DFT results

HSE06 run on orthorhombic InGa3As4 in Amm2 (remark: doubtful: it includes the strain energy of another functional's geometry) finished: ΔE_mix vs. P42/mnm InAs and P42/mnm GaAs = 18.93 meV/atom
r2SCAN+D3(BJ) run on InGaAs2 in Cmmm (remark: doubtful: it includes the strain energy of another functional's geometry) finished: ΔE_mix vs. P42/mnm InAs and P42/mnm GaAs = 15.21 meV/atom